At the DFT-PBEsol level, the (10-11) facet of trigonal PrAl2Si2 in #164 shows a work function φ of 3.62 eV.

At the r2SCAN+rVV10 level, the (10-11) facet of hexagonal HfBe2 in #191 shows a work function φ of 3.98 eV.

At the r2SCAN+rVV10 level, the (0001) surface of NiMo2S4 in P-3m1 (no spin) shows a work function φ of 4.75 eV.

At the DFT-r2SCAN level, CePt2Au3 in P6/mmm shows a cell volume per atom of 19.8 Å^3/atom.

According to DFT-r2SCAN, tetragonal Mn3Ni9Ga4 in #123 has a cell volume per atom of 11.8 Å^3/atom.

According to r2SCAN, against HSE06's band edges, a Na-on-Ca substitution (Na_Ca) in cubic CaY2O4 in #227 has an acceptor ionization energy ΔEA from the valence band edge of 1.06 eV and a deepest defect level measured from the nearest band edge of 1.06 eV.

According to r2SCAN, against HSE06's band edges, interstitial H (H_i) in triclinic Li2Se2 in #2 has a donor depth below Ec of 0.70 eV, a deepest defect level measured from the nearest band edge of 0.70 eV, an acceptor ionization energy ΔEA from the valence band edge of 0.85 eV and a ΔE_form(H_i, q = +1) at the VBM of 0.85 eV.

At the DFT-HSE06 level, FeIn24Si11S36 in P1 shows a computed bandgap of 1.28 eV.